Simulation summary

r2SCAN gives Ca4CI4 (I4/mmm) a hole effective mass (harmonic mean over directions) of 0.475 m₀.

PBE gives intermetallic CoCuAl2 (P-6m2) a density of 5.618 g cm⁻³, an average distance from each atom to its closest neighbor of 2.492 Å, an a-axis lattice constant of 2.764 Å, a c-axis length of 7.883 Å and an average nearest-neighbor distance at the 12-coordinate Co site of 2.606 Å.

PBEsol gives intermetallic MnFe2Pt2Co7 (Pmm2) a DOS within ~0.4 eV of EF of 1.155 states/eV per atom, a near-EF spin polarization of -46.71 % and a largest single-site spin moment (m_max) of 3.309 μ_B.

PBEsol gives P1 Sb1 Sc1 Ta1 (P-6m2) an a-axis lattice constant of 3.662 Å, a c-axis length of 13.25 Å, a density of 8.172 g cm⁻³, an average distance from each atom to its closest neighbor of 2.594 Å, a minimum distance from Ta to its nearest neighbors of 2.476 Å and a longest center-to-vertex distance in the Ta coordination polyhedron of 2.476 Å.

LDA gives lithium gallium aluminum oxide (Li2GaAlO4) (C2/m) (+3% biaxial strain parallel to (001)) a calculated bandgap of 4.82 eV.

PBE gives zinc-blende CdS (F-43m) ((111) biaxial strain, ε∥ = +3%, ε⊥ = 0) an average distance from each atom to its closest neighbor of 2.605 Å, a minimum distance from S to its nearest neighbors of 2.605 Å and a longest center-to-vertex distance in the S coordination polyhedron of 2.628 Å.

r2SCAN gives intermetallic MnFe2Pd4Pt5 (Pmm2) (+1% [010] uniaxial strain) a calculated bandgap of 0.00 eV.

Experiment gives Mg2Ge (antifluorite, Fm-3m) at ambient pressure a band gap of 0.54 eV (298 K). r²SCAN+rVV10 predicts that antifluorite Mg2Ge (Fm-3m) (P = 1.5 GPa) has a calculated bandgap of 0.37 eV.

r2SCAN predicts that Cr4 Ge1 S8 (F-43m) (remark: doubtful: it includes the strain energy of another functional's geometry) has a formation energy of -0.65 eV per atom.

r²SCAN+rVV10 gives an atomically thin sheet of Cl1 O1 V1 (-2% in-plane biaxial strain) a VBM depth below vacuum of 5.67 eV.

In experiments on Mg1 O6 P2 (amorphous), the density is 2.43 g/cm³ (melt-quenched glass). PBE gives Mg1 O6 P2 (C2/c) a density of 2.852 g cm⁻³, an average distance from each atom to its closest neighbor of 1.585 Å, an a-axis lattice constant of 9.815 Å, a b lattice parameter of 8.992 Å, a c-axis length of 5.054 Å and a ∠(a, c) of the conventional cell of 107.9 deg.

LDA gives 2H-GeC (hexagonal wurtzite as starting point) a formation energy of 0.42 eV per atom.